First-principles data

With r²SCAN, we obtain for Pr2ZnTiO6 [R-3] a formation energy from the elements of -3.21 eV atom⁻¹.
With r²SCAN+rVV10, we obtain for KCl·H2O [Pmma] a formation energy from the elements of -1.53 eV atom⁻¹.
Calculations on TiCr3B4 [Cm] with r²SCAN yield a formation energy from the elements of -0.56 eV atom⁻¹.
With r²SCAN, we obtain for ZrSb [Cmcm] a formation energy from the elements of -0.81 eV atom⁻¹.
Calculations on Cs6LaSc(AsO4)4 [P2/m] with r²SCAN yield a formation energy from the elements of -2.17 eV atom⁻¹.
Calculations on Cs4Sn2(O2)F10 [C2/m] with r²SCAN+rVV10 yield a formation energy from the elements of -2.71 eV atom⁻¹.
With r²SCAN, we obtain for Sr4ScAl3O10 [Pnc2] a formation energy from the elements of -3.30 eV atom⁻¹.
Calculations on Ba2HIO6 [Cm] with r²SCAN yield a formation energy from the elements of -1.76 eV atom⁻¹.
Calculations on CsAu2Sn2 [C2/m] with r²SCAN yield a formation energy from the elements of -0.32 eV atom⁻¹.
With r²SCAN+rVV10, we obtain for Nb2O4BrCl [Pmn21] a formation energy from the elements of -2.45 eV atom⁻¹.
Calculations on VNi2Pd4Pt3 [P2/m] with r²SCAN yield a formation energy from the elements of -0.18 eV atom⁻¹.
With r²SCAN+rVV10, we obtain for Ca(OH)2 [Pnma] a formation energy from the elements of -2.04 eV atom⁻¹. As measured, Ca(OH)2 (P-3m1) has a formation enthalpy of -236 kcal/mol, or -2.047 eV/atom (291 K).